ScCu5Au4 (C2/m)
functional: DFT-r2SCAN
V/N: 14.8 A^3/atom

CaCuO2 (Cmmm)
functional: SevenNet-l3i5 (machine-learned potential)
V/N: 12.1 A^3/atom

V2Pt3 (Immm)
functional: PET-MAD-S 1.6 (machine-learned potential)
V/N: 14.3 A^3/atom

In3Al2N2Sb3 (R3m)
functional: DFT-PBEsol
V/N: 24.0 A^3/atom

CaCoNiSi2 (Imma)
functional: DFT-r2SCAN
V/N: 14.9 A^3/atom

SnMoS4 (Pmma), +1.6% biaxial strain in the (010) plane
functional: rev-vdW-DF2
V/N: 20.5 A^3/atom

Al2 W5 (R-3m, rhombohedral)
functional: DFT-PBEsol
V/N: 15.4 A^3/atom

N (R-3c, rhombohedral)
functional: rev-vdW-DF2
remark: doubtful: two programs disagree under rev-vdW-DF2
V/N: 21.0 A^3/atom